Sc3Ga2Al2N7 in R3m | PET-OMAD-S (machine-learned potential) (remark: without LO-TO splitting) | highest zone-center phonon: 716 cm-1
cubic antiperovskite Ca3GeO in Pm-3m | HSE06 | bulk modulus: 63 GPa
half-Heusler PtTiGe in F-43m, +3.6% shear deformation between [001] and [110] | PBEsol+DMFT | largest lasting moment of a d shell in the paramagnet: 0.000 μB | largest instantaneous moment of a d shell: 1.573 μB
NbFeGe2 in Pmmn, ↑↑↓↓ | rev-vdW-DF2 | magnetic moment: 0.00 μB/atom
ZrLiCsF6 in P-31c | TPSS | hole mass (harmonic mean over directions): 2.276 m_e
Ir3ZrY2 in P4/mmm, (001) biaxial strain, ε = +2% | PBEsol (remark: doubtful) | density of states within about 0.2 eV of the Fermi level: 0.629 states/eV per atom | energy relative to the unstrained cell: 10.70 meV/atom
BiPbPO6 in P312 | r2SCAN | elastic Debye temperature: 339.4 K
NbK3O4 in I-42m | r2SCAN | calculated band gap: 4.09 eV
Sn2Pb2SSe3 in P3m1, at 1.5 GPa | HSE06 | calculated smallest direct gap: 1.133 eV
Ga5InBSb7 in R3m | r2SCAN | formation energy: -0.06 eV/atom
In2TlCsCl4 in P2/m | PET-OMat-S (machine-learned potential) | volume: 36.6 Å³/atom
MoSc2O6 in I-42m, with the lattice vectors of Lu2MoO6 | r2SCAN | bulk modulus: 92 GPa
TaRhCo2 in P4/mmm, -3% biaxial strain in the (100) plane | revTPSS | density of states within about 0.2 eV of the Fermi level: 0.791 states/eV per atom | mean Fermi velocity: 3.152 10⁵ m/s
C6H23N3NiO7Te in P-1 | rVV10 | calculated band gap: 0.72 eV
Cd6S2SeTe3 in P3m1 | SevenNet-l3i5 (machine-learned potential) (remark: without LO-TO splitting) | highest zone-center phonon: 252 cm-1
ordered Cd0.75Hg0.25S in Pmm2 | HSE06 | electron effective mass: 0.14 m_e
NaLuAg2Cl6 in R3, at 6 GPa | HLE17 | electron effective mass: 0.56 m_e
InAl5As5Sb in Cm, on the lattice of InAl5P5Sb | r2SCAN | calculated smallest direct gap: 1.325 eV
RuZr6C in P-1 | MACE-MPA-0 (machine-learned potential) (remark: without LO-TO splitting) | highest zone-center phonon: 507 cm-1
Al4NbGa3 in I4/mmm | PET-OMat-S (machine-learned potential) (remark: without LO-TO splitting) | highest zone-center phonon: 276 cm-1
AlInSrSe4 in P4/nbm | MACE-MPA-0 (machine-learned potential) | elastic constant C44: 13.18 GPa | Poisson's ratio (Hill average): 0.264 | longitudinal speed of sound in a polycrystal: 3.353 km/s | transverse speed of sound in a polycrystal: 1.899 km/s | elastic Debye temperature: 202.9 K
C4H10Se in P1 | HSE06+D3(BJ) | calculated smallest direct gap: 4.681 eV
Al4Nb2Y in I4/mmm | LDA+U | density of states within about 0.2 eV of the Fermi level: 0.566 states/eV per atom
Co3Ni in Pm-3m, at 8 GPa | CHGNet 0.3.0 (machine-learned potential) | enthalpy relative to the P-6m2 structure: 10.49 meV/atom